With r2SCAN+rVV10, we obtain for the reaction Si-O + HCl → Si-Cl + H-O of one molecule with one Si-O bond in normal-density SiO2 continuous random network generated by bond switching (at one 1.62 Å bond picked for a low transition state, with the attacked Si bonded to 4 O, and the leaving O to 2 Si at an angle of 122° to the bond, in the product) (remark: the glass is a bond-switching model; the attacked bond doesn't fully break) a distance from the attacked Si to the leaving O of 1.82 Å, a distance from the attacked Si to the molecule's Cl of 2.19 Å, a distance from the molecule's Cl to the transferred H of 2.33 Å and a distance from the leaving O to the transferred H of 1.00 Å.

Calculations on the reaction Si-O + H2S → Si-SH + H-O of one molecule with one Si-O bond in Si36F8O68 model of FSG (SiOF) containing 7 atom % F (at one 1.63 Å bond picked for a low transition state, with the attacked Si bonded to 4 O, and the leaving O to 2 Si at an angle of 132° to the bond, with the molecule beside it, before it reacts) with r2SCAN+rVV10 (remark: the glass is a bond-switching model) yield a distance from the attacked Si to the leaving O of 1.63 Å, a distance from the attacked Si to the molecule's S of 3.71 Å, a distance from the molecule's S to the transferred H of 1.34 Å and a distance from the leaving O to the transferred H of 2.32 Å.

Calculations on the reaction Si-O + H2 → Si-H + H-O of one molecule with one Si-O bond in a-ZrSiO4 (at one 1.59 Å bond picked for a low transition state, with the attacked Si bonded to 4 O, and the leaving O to 1 Si and 1 Zr at an angle of 126° to the bond, with the molecule beside it, before it reacts) with r2SCAN+rVV10 (remark: a learned potential made the glass) yield a distance from the attacked Si to the leaving O of 1.59 Å, a distance from the attacked Si to the molecule's attacking H of 5.12 Å, a distance from the molecule's attacking H to the transferred H of 0.75 Å and a distance from the leaving O to the transferred H of 3.10 Å.

Calculations on the reaction Si-O + HBr → Si-Br + H-O of one molecule with one Si-O bond in amorphous SiOCN with 11% H (modelled as Si40O40N18C10H14) (at one 1.61 Å bond picked as typical, with the attacked Si bonded to 2 O, 1 N and 1 C, and the leaving O to 2 Si at an angle of 152° to the bond, with the molecule beside it, before it reacts) with r2SCAN+rVV10 (remark: the glass is a bond-switching model) yield a distance from the attacked Si to the leaving O of 1.61 Å, a distance from the attacked Si to the molecule's Br of 7.16 Å, a distance from the molecule's Br to the transferred H of 1.44 Å and a distance from the leaving O to the transferred H of 6.01 Å.

Calculations on the reaction Si-O + H2S → Si-SH + H-O of one molecule with one Si-O bond in organosilicate glass (SiCOH) with one methyl group to each Si (modelled as Si22C22O33H66) (at one 1.64 Å bond picked for a low transition state, with the attacked Si bonded to 3 O and 1 C, and the leaving O to 2 Si at an angle of 127° to the bond, with the molecule beside it, before it reacts) with r2SCAN+rVV10 (remark: the glass is a bond-switching model) yield a distance from the attacked Si to the leaving O of 1.65 Å, a distance from the attacked Si to the molecule's S of 4.01 Å, a distance from the molecule's S to the transferred H of 1.35 Å and a distance from the leaving O to the transferred H of 2.13 Å.

Calculations on the reaction Si-O + CH3OH → Si-OCH3 + H-O of one molecule with one Si-O bond in amorphous SiO2 network averaging 1/6 OH group per Si atom (model stoichiometry Si36O75H6) (at one 1.62 Å bond picked as typical, with the attacked Si bonded to 4 O, and the leaving O to 2 Si at an angle of 128° to the bond, at the transition state) with r2SCAN+rVV10 (remark: the glass is a bond-switching model; the highest of 2 saddles; a higher saddle may lie on the way) yield a distance from the attacked Si to the leaving O of 2.07 Å, a distance from the attacked Si to the molecule's O of 1.66 Å, a distance from the molecule's O to the transferred H of 2.42 Å and a distance from the leaving O to the transferred H of 0.97 Å.

Calculations on the reaction Si-O + HF → Si-F + H-O of one molecule with one Si-O bond in a-Na2Si2O5 (at one 1.67 Å bond picked as typical, with the attacked Si bonded to 4 O, and the leaving O to 2 Si at an angle of 128° to the bond, at the transition state) with r2SCAN+rVV10 (remark: a learned potential made the glass; other bonds change too; the highest of 2 saddles) yield a distance from the attacked Si to the leaving O of 2.21 Å, a distance from the attacked Si to the molecule's F of 1.71 Å, a distance from the molecule's F to the transferred H of 1.89 Å and a distance from the leaving O to the transferred H of 0.97 Å.

With r2SCAN+rVV10, we obtain for the reaction Si-O + NH3 → Si-NH2 + H-O of one molecule with one Si-O bond in amorphous HfSiO4 (at one 1.62 Å bond picked as typical, with the attacked Si bonded to 4 O, and the leaving O to 2 Si at an angle of 133° to the bond, with the molecule beside it, before it reacts) (remark: a learned potential made the glass; other bonds change too) a distance from the attacked Si to the leaving O of 1.65 Å, a distance from the attacked Si to the molecule's N of 4.25 Å, a distance from the molecule's N to the transferred H of 1.02 Å and a distance from the leaving O to the transferred H of 3.84 Å.

With r2SCAN+rVV10, we obtain for the reaction Si-O + H2 → Si-H + H-O of one molecule with one Si-O bond in amorphous SiO_x network with stoichiometry x = 1.5 (represented by Si44O66) (at one 1.65 Å bond picked for a low product, with the attacked Si bonded to 2 O and 2 Si, and the leaving O to 2 Si at an angle of 153° to the bond, with the molecule beside it, before it reacts) (remark: the glass is a bond-switching model) a distance from the attacked Si to the leaving O of 1.65 Å, a distance from the attacked Si to the molecule's attacking H of 2.86 Å, a distance from the molecule's attacking H to the transferred H of 0.75 Å and a distance from the leaving O to the transferred H of 2.90 Å.

Calculations on the reaction Si-O + HCl → Si-Cl + H-O of one molecule with one Si-O bond in amorphous SiO_x network with stoichiometry x = 1.75 (represented by Si40O70) (at one 1.64 Å bond picked for a low product, with the attacked Si bonded to 3 O and 1 Si, and the leaving O to 2 Si at an angle of 139° to the bond, at the transition state) with r2SCAN+rVV10 (remark: the glass is a bond-switching model) yield a distance from the attacked Si to the leaving O of 1.88 Å, a distance from the attacked Si to the molecule's Cl of 2.66 Å, a distance from the molecule's Cl to the transferred H of 1.68 Å and a distance from the leaving O to the transferred H of 1.07 Å.

Calculations on the reaction Si-O + CH3OH → Si-OCH3 + H-O of one molecule with one Si-O bond in organosilicate glass (SiCOH) in porous form (methyl:Si = 2:3, cell formula Si27C18O45H54) (at one 1.61 Å bond picked for a low transition state, with the attacked Si bonded to 4 O, and the leaving O to 2 Si at an angle of 148° to the bond, in the product) with r2SCAN+rVV10 (remark: the glass is a bond-switching model) yield a distance from the attacked Si to the leaving O of 3.00 Å, a distance from the attacked Si to the molecule's O of 1.65 Å, a distance from the molecule's O to the transferred H of 1.77 Å and a distance from the leaving O to the transferred H of 0.98 Å.

With r2SCAN+rVV10, we obtain for the reaction Si-O + NH3 → Si-NH2 + H-O of one molecule with one Si-O bond in a-La2Si2O7 (at one 1.64 Å bond picked for a low product, with the attacked Si bonded to 4 O, and the leaving O to 1 Si and 2 La at angles of 86° and 165° to the bond, in the product) (remark: a learned potential made the glass; other bonds change too) a distance from the attacked Si to the leaving O of 3.76 Å, a distance from the attacked Si to the molecule's N of 1.76 Å, a distance from the molecule's N to the transferred H of 3.57 Å and a distance from the leaving O to the transferred H of 0.98 Å.